S<sub>2</sub>As<sub>2</sub>O<sub>9</sub> [P2<sub>1</sub>/c, monoclinic] | HSE06+D3(BJ) | electron band mass 1.43 m_e
Mo2Co [I4/mcm], -2.25% uniaxial strain along [110], other dimensions held | BLYP | density of states within about 0.2 eV of the Fermi energy 1.107 states/eV per atom
CdIn4Se7 [C2/c], on the lattice of CdGa4Se7 | r²SCANh | calculated lowest direct bandgap 1.490 eV
BiO<sub>2</sub> [C2/c, monoclinic], (100) biaxial strain, ε = +1.5% | DFT-PBEsol | electron band mass 0.71 m_e
Rh<sub>6</sub>Ti<sub>7</sub> [R-3m, rhombohedral] | DFT (r2SCAN) | ΔE<sub>f</sub> -0.63 eV/atom
GeSiO<sub>4</sub> [Fdd2, orthorhombic] | DFT (r2SCAN) | a 4.863 Å | lattice parameter b 9.765 Å | lattice constant c 15.16 Å | mass per unit volume 3.038 g/cm³ | nearest-neighbor distance averaged over all atoms 1.629 Å | shortest Si–X distance (X in the first shell) 1.601 Å
CaSbAsO<sub>6</sub> [P312, trigonal] | GW (G₀W₀@r²SCAN) | calculated band gap 5.77 eV
triclinic Mo<sub>2</sub>Ag<sub>2</sub>O<sub>7</sub>, (100) biaxial strain, ε = +1% | PET-MAD-S 1.6 (machine-learned potential) | strain-induced change in total energy 0.559 meV atom⁻¹ | ⟨σ<sub>∥</sub>⟩ (tension positive) 0.685 GPa